Task: estimate the r2SCAN+rVV10 result for GaN(0001) with three OH and one H<sub>2</sub>O per four top-layer Ga atoms, one on each (1.05 nm² supercell) (remark: the polar slab has an unscreened field).
Answer: valence band edge of the top half of the slab, referenced to the vacuum level -6.54 eV and LUMO level of the upper half of the slab relative to vacuum -3.06 eV

Task: estimate the r²SCAN result for a Zn atom (bonded to 4 O; 3.48 Å from the defect) at an O vacancy holding one H (charge +1; as H on metal; the missing O was bonded to 2 In and 2 Zn; nearest metals Zn at 1.9 Å, In at 2.1 Å, In at 2.3 Å, Zn at 2.9 Å and Zn at 3.5 Å) in amorphous In-Zn oxide (In:Zn = 1:2) (remark: not checked against measurements; a learned potential made the glass; without the cell's charged background, about 0.2 eV higher per unit of positive charge; with the core hole its sign may differ).
Answer: Zn 1s binding energy shift without final-state effects, relative to the Zn average in the defect-free film -0.07 eV and initial-state Zn 1s core-level binding energy shift relative to the same atom in the defect-free structure -0.04 eV

Q: What does RPBE//rev-vdW-DF2 give for cyclo[CH<sub>2</sub>CH<sub>2</sub>CH<sub>2</sub>CH<sub>2</sub>CH<sub>2</sub>]_ads → cyclo[CH<sub>2</sub>CH<sub>2</sub>CH<sub>2</sub>CH<sub>2</sub>CH]_ads + H_ads at the Hf/N-terminated HfN(100) surface (remark: the program warned about an electronic state; the reactant is unbound in this method, so this means little)?
A: The forward activation barrier from the adsorbed reactant is 1.36 eV.

Q: What does HSE06 at r2SCAN's lattice give for a H<sub>i</sub>-B<sub>C</sub> pair in 4H-carborundum (4H polytype, charge 0, Cs symmetry, local vibrational mode: the 2nd highest of 2, a bend or wag of H across its bond to B)?
A: The mode frequency (harmonic) is 1556 cm-1.

Task: estimate the LAK on r2SCAN geometries result for an O atom (neighbours Ga at 1.96 Å (which has 5 O), Zn at 2.04 Å (4 O), Zn at 2.10 Å (5 O), In at 2.17 Å (6 O); 2.57 Å from the defect) at interstitial H (charge 0; as H on metal; nearest metals Zn at 1.7 Å, Zn at 1.8 Å, Ga at 2.9 Å, Zn at 3.4 Å and Zn at 3.5 Å) in amorphous InGaZnO<sub>4</sub> cooled from the melt at 3 K/ps (remark: a learned potential made the glass; this form is never the stable one in HSE06).
Answer: Fermi contact coupling A<sub>iso</sub> of ¹⁷O -15.1 MHz, ¹⁷O HFC tensor principal value of least magnitude -4.4 MHz, ¹⁷O hyperfine tensor eigenvalue of second-largest magnitude -4.6 MHz and ¹⁷O hyperfine tensor eigenvalue of greatest magnitude -36.3 MHz

Task: estimate the PBE0-D3(BJ) result for the gas-phase reaction Cu(NEtMe) → Cu + NEtMe.
Answer: Cu-L bond length in the reactant (L = leaving ligand, bound through N) 1.815 Å, Wiberg-Mayer bond order to the leaving group (total) 0.77, relaxed force constant of the bond that breaks 243 N/m, total Bader charge of the departing ligand in the reactant complex -0.42 e and electronic dissociation energy to frozen fragments 180 kJ mol⁻¹

Task: estimate the scalar-relativistic ωB97M-V result for a single gas-phase pair of neutral Ca and Xe atoms (collision: head-on, energy: CM frame, electronic state: lowest found) (remark: not checked against measurements).
Answer: internuclear separation at closest approach for E = 1 eV 2.734 Å, internuclear separation at closest approach for E = 3 eV 2.323 Å, internuclear separation at closest approach for E = 10 eV 1.925 Å, internuclear separation at closest approach for E = 30 eV 1.571 Å, internuclear separation at closest approach for E = 100 eV 1.192 Å and internuclear separation at closest approach for E = 300 eV 0.883 Å

Q: What does r2SCAN+rVV10 give for the etch step (*O)Si(CH3)3 + HF(g) → *OH + SiF(CH3)3(g) (HF breaking the last Si-O back bond) on α-cristobalite SiO<sub>2</sub>(101) with 2.4 -OSi(CH3)3 nm⁻² and 2.4 OH nm⁻² (1.63 nm² supercell) (remark: this method missed its lab check on barriers)?
A: The E(TS) − E(adsorbed state) is 1.32 eV, the transition-state energy vs. reactants at infinite separation is 0.70 eV and the barrier for the reverse step, starting from the adsorbed products is 1.63 eV.

Q: What does PBEsol ΔSCF on HSE06 geometries give for a Si atom (bonded to 4 O at 1.61 to 1.64 Å; 6.1 Å into the amorphous SiO2 from the interface at the N face (000-1) of GaN) (the higher in binding energy of 2 such) in a stack of SiO<sub>2</sub> on polar-face GaN (remark: atoms' shifts narrowly missed their lab check; one small model of the interface; the frozen core made Si's shifts 12% too large in test molecules)?
A: The Si 2p chemical shift from the average binding energy in the bulk-like region of the amorphous SiO<sub>2</sub> is 0.12 eV, the ΔE<sub>B</sub>(Si 2p, initial state) relative to the amorphous SiO<sub>2</sub> interior mean is 0.11 eV and the Si 2p binding-energy shift due to final-state effects (reference: average line inside the amorphous SiO<sub>2</sub> film) is 0.01 eV.

Q: What does PBEsol + Boltzmann transport with a constant mean free path give for Bi<sub>3</sub>Rh (Pnma) (r2SCAN-optimized geometry with lattice parameters b < a < c) (remark: the same calculation in r2SCAN missed its lab check; without dispersion, so weakly bound layers or chains may lie too far apart; the mean Hall coefficient's sign depends on the scattering that is assumed; so anisotropic that a polycrystal's value can lie far from the mean)?
A: The low-field ordinary Hall constant at 295 K for a field applied along the a direction (positive if hole-like) is 1.36 ×10⁻¹⁰ m³/C, the initial slope dρ_H/dB of the ordinary Hall resistivity for B ∥ b at 295 K (negative if electron-like) is 1.48 ×10⁻¹⁰ m³/C, the low-field ordinary Hall coefficient R<sub>H</sub> at 295 K for B ∥ c is 4.78 ×10⁻¹⁰ m³/C and the ordinary Hall coefficient R<sub>0</sub> in the weak-field limit at 295 K, averaged over directions (negative for electron-like carriers) is 2.54 ×10⁻¹⁰ m³/C.

Q: What does r²SCAN give for Mn on Zn's site in wurtzite ZnO (P63mc) (in its lowest form at each charge) (remark: not checked against measurements)?
A: The donor level (0/+1) above E<sub>v</sub> is 0.58 eV, the dε(+1/0)/dP, referenced to the VBM is 2 meV/GPa and the d[E<sub>C</sub> − ε(+1/0)]/dP is 8 meV/GPa.

Task: estimate the HSE06-D3//r2SCAN+rVV10 result for Si2Cl6 adsorbed on bare bixbyite In2O3(111) (coverage 0.56 per nm², intact) (remark: not checked against measurements; at best metastable, as a reacted form is lower in r2SCAN+rVV10).
Answer: adsorption energy, negative when adsorption is favourable -1.19 eV

Task: estimate the RPBE + dilute-defect thermodynamics result for Lu vacancy in Al2Lu (Fd-3m) (remark: not checked against measurements).
Answer: low-temperature effective formation energy at exact stoichiometry 1.70 eV

Task: estimate the r2SCAN with spin–orbit coupling result for Mg2Ru5B4 (Pbam) (r2SCAN structure, axes c < a < b).
Answer: G/A (ballistic) across (001) 0.556 ×10¹⁵ S/m², G/A (ballistic) across (100) 0.254 ×10¹⁵ S/m², G/A (ballistic) across (010) 0.381 ×10¹⁵ S/m², G/A (ballistic) across (110) 0.327 ×10¹⁵ S/m², G/A (ballistic) across (101) 0.535 ×10¹⁵ S/m² and G/A (ballistic) across (011) 0.542 ×10¹⁵ S/m²

Q: What does ωB97M-V/SMD//B3LYP-D4 give for the aqueous cleavage of the Si-O bond of SiF-O at a corner of the cage Si4O6, whose other corners bear H (a cluster model of SiO2) by OH⁻ (3 additional explicit H₂O, etchant at 1 mol L⁻¹, associative reaction path) (remark: this method missed its lab check; the change with temperature is unreliable)?
A: The overall free-energy barrier ΔG‡ (80 °C, largest climb from the reactants or any earlier minimum) is 48.8 kJ mol⁻¹ and the log10 k (Eyring, per bond, k in s⁻¹, 80 °C, 1 M etchant) is 5.7.

Q: What does LC-ωPBE-D3(BJ)/SMD//B3LYP-D4 give for the aqueous cleavage of the Si-O bond of SiF3-OSi(NH2)3 (a cluster model of silicon oxynitride) by acid hydrolysis with H3O⁺ (3 further explicit waters, etchant at 1 mol/L, associative path) (remark: this method missed its lab check; the change with temperature is unreliable)?
A: The log10 k (Eyring, per bond, k in s⁻¹, 80 °C, 1 M etchant) is 7.7 and the log10 k (Eyring, per bond, k in s⁻¹, 160 °C, 1 M etchant) is 8.8.

Task: estimate the LDA result for the polar orthorhombic Pca2_1 phase of HfO<sub>2</sub> with 12.5% of its cations replaced by Y clustered on neighbouring sites and 3.12% of its O sites vacant for charge compensation (fully relaxed Hf<sub>28</sub>Y<sub>4</sub>O<sub>62</sub> supercell).
Answer: one third of the trace of the static dielectric tensor at fixed strain 23.2, static dielectric constant along the long a axis at fixed strain 20.5, clamped static relative permittivity along b 23.8 and static relative permittivity ε<sub>r</sub> along the polar c-axis at constant strain 25.3

Task: estimate the r2SCAN-D4/SMD//B3LYP-D4 with 12 explicit outer waters result for the aqueous half-reaction [CuF3(H2O)3]⁻ + e⁻ ⇌ [CuF3]²⁻ + 3 H2O (remark: the method's mean absolute error on like measurements is 0.30 V; a species may have a lower form).
Answer: standard redox potential (vs. SHE) -0.31 V

Q: What does optB88-vdW//rev-vdW-DF2 give for H<sub>2</sub>O on Si-terminated Mo<sub>5</sub>Si<sub>3</sub>(110) (remark: the same calculation in rev-vdW-DF2 missed its lab check)?
A: The surface binding energy of the adsorbate, E<sub>b</sub> (negative if bound) is -0.47 eV.

Task: estimate the r²SCAN result for Pt migration by the vacancy mechanism in Al (Fm-3m) (path: the lowest for long-range travel, on Al's site, paired with a vacancy of Al).
Answer: activation energy for migration 1.15 eV

Task: estimate the r2SCAN ΔSCF on r2SCAN+rVV10 geometries result for a Br atom (bonded to Hf, and to Mo of the surface) of intact adsorbed HfBr4 on O-covered Mo(110) (0.50 ML, threefold sites, 2×1) (coverage = 0.89/nm2) (remark: its lab check passed, but had no case like this; partly dissociated, with a bond stretched by over 18%).
Answer: Br 3d5/2 binding energy (referenced to the Fermi level, calibrated to one measured line) 69.15 eV

Q: What does r²SCAN give for Ru (P63/mmc) (in biaxial tension in (10-10), equal strains in the plane, free along its normal) (remark: past the first instability in r2SCAN)?
A: The minimum acoustic tensor eigenvalue ρv² under 6% biaxial strain is 111.8 GPa, the minimum acoustic tensor eigenvalue ρv² under 8% biaxial strain is 77.7 GPa and the minimum acoustic tensor eigenvalue ρv² under 12% biaxial strain is 17.7 GPa.

Task: estimate the PBE0-D3(BJ)//ωB97X-D3(BJ) result for gaseous HfCpBr (name: bromo(cyclopentadienyl)hafnium) (remark: not checked against measurements; a ground state's spin is unsure).
Answer: vertical ionisation energy (VIE) 6.68 eV, AIE 6.39 eV, EA (vertical) 0.62 eV and AEA 0.67 eV

Task: estimate the scalar-relativistic r2SCAN result for an isolated Kr⁰–Kr⁰ atom pair (most stable electronic state found).
Answer: HOMO energy at 2.2 Å -5.78 eV, HOMO energy at 2.4 Å -6.82 eV, HOMO energy at 2.6 Å -7.61 eV, HOMO energy at 2.8 Å -8.18 eV, HOMO energy at 3 Å -8.60 eV and HOMO energy at 3.25 Å -8.96 eV

Task: estimate the HSE06 result for P21/c ZrO<sub>2</sub> with 3.12% of the cations replaced by Mg and 6.25% by Ta (0 GPa, Zr<sub>29</sub>Ta<sub>2</sub>MgO<sub>64</sub> quasirandom supercell, single configuration) (remark: not checked against measurements).
Answer: direction-averaged optical permittivity 4.51

Q: What does rev-vdW-DF2//r2SCAN+rVV10 give for the etch step (*Si)(*SiH)2SiH + Cl2(g) → (*Si)(*SiH)2SiCl + HCl(g) (Cl2 replacing H) on Si(110), with one H on each top Si atom (1.25 nm² cell) (remark: not checked against measurements)?
A: The reaction energy from separated reactants to separated products is -2.57 eV.

Task: estimate the LAK on r2SCAN geometries result for an O atom (bonded to 4 In; to 3 In without the defect; 3.29 Å from the defect) at an O vacancy (charge +2; the missing O was bonded to 4 In; nearest metals In at 2.1 Å, In at 2.3 Å, In at 2.7 Å, In at 2.9 Å and In at 3.2 Å) in amorphous In-Ga-Zn oxide (In:Ga:Zn = 10:1:1) (remark: such values missed their lab check; a learned potential made the glass).
Answer: nuclear quadrupole coupling constant C_Q of ¹⁷O -3.62 MHz

Task: estimate the TASK on r2SCAN geometries result for the antiphase boundary on (110) in GaAs (F-43m) (after sliding sideways from the ideal structure, under 2% tensile biaxial strain in the plane, repeated every 30 Å) (remark: not checked against measurements).
Answer: calculated bandgap narrowing 0.309 eV, valence band edge shift with respect to the perfect crystal 0.293 eV and conduction band offset relative to the perfect crystal (positive upward) -0.016 eV

Task: estimate the ωB97X-D3(BJ) result for gaseous WSCl4 (name: tetrachlorosulfidotungsten).
Answer: Hirshfeld charge on W 0.51 e, Hirshfeld charge on S -0.02 e and Hirshfeld charge on each Cl atom -0.12 e

Q: What does r2SCAN with spin–orbit coupling give for froodite (Bi<sub>2</sub>Pd) (r2SCAN-optimized geometry with lattice parameters b < c < a)?
A: The ⟨v<sub>F</sub>⟩ is 6.21 ×10⁵ m/s.

Task: estimate the r2SCAN+rVV10 result for B_Al at the 180° (21-30) domain wall in wurtzite AlN (wall: IDB*, kink spacing: 2½ cells, step: motion of these kinks, biaxial strain normal to polar axis: -2%, defect charge: 0, wall area per defect: 81 Å²) (remark: not checked against measurements).
Answer: E<sub>b</sub> (wall step through the defect, easier direction) 0.846 eV, migration barrier for the domain-wall step through the defect, harder direction 0.850 eV, overall activation energy for the domain wall to cross the defect, easier direction 1.554 eV, E<sub>a</sub> for domain-wall motion past the defect (overall, hard direction) 1.555 eV and domain-wall motion barrier without the defect, for the same wall area 1.251 eV

Task: estimate the r2SCAN with HSE06 band edges result for Na<sub>i</sub> in hafnium zirconate (P2<sub>1</sub>) (alloy with ordered site occupancies) (remark: the carriers may be the host's own; a lower state may be missing; a further charge may be stable).
Answer: maximum stable charge state 1 e and lowest charge state that is stable 0.00 e